Simulation summary

Q: What does r²SCAN ΔSCF give for a Zn atom (neighbours O at 1.93, 2.10 and 2.13 Å; H at 1.62 Å; nearest metal Zn at 2.87 Å; 1.62 Å from the defect) at an O vacancy holding two H (charge +2; as one H on metal and a hydroxyl; the missing O was bonded to 3 Zn; nearest metals Zn at 1.8 Å, Zn at 2.2 Å, Zn at 2.5 Å, Zn at 3.2 Å and In at 3.7 Å) in a-InGaZnO4 obtained at a quenching rate of 270 K ps⁻¹ (remark: not checked against measurements; a learned potential made the glass; without the cell's charged background, about 0.2 eV higher per unit of positive charge)?
A: The core-level Zn 2p binding-energy shift (relative to its element's mean in the defect-free film) is 0.82 eV.